Calculated properties

| Crystal | System | Theory | Remark | Result |
|---|---|---|---|---|
| TiN(111), with a full layer of NH in the places of the next N | etch step *NH + HF(g) → F (on 1 Ti) + *NH-H (HF splitting its H-F bond), in-plane supercell area: 0.93 nm2 | r2SCAN+rVV10 | - | net Bader charge on the reacting Ti atom at the saddle point 2.06 e; net Bader charge on the reacting N atom at the saddle point -1.41 e; net Bader charge on the reacting F atom at the saddle point -0.80 e; net Bader charge on the reacting H atom at the saddle point 0.41 e |
| bare anatase TiO2(001) | etch step *TiCl3 + HCl(g) → *TiCl3-Cl + H (on 1 Cl) (HCl splitting its H-Cl bond; once the site has reacted with 3 HCl), in-plane supercell area: 1.28 nm2 | r2SCAN+rVV10 | the saddle covers only a later part of the step; the surface is metastable, as it has a lower form | net Bader charge on the reacting Ti atom at the saddle point 2.25 e; net Bader charge on the reacting O atom at the saddle point -1.06 e; net Bader charge on the reacting Cl atom at the saddle point -0.38 e; net Bader charge on the reacting H atom at the saddle point 0.39 e |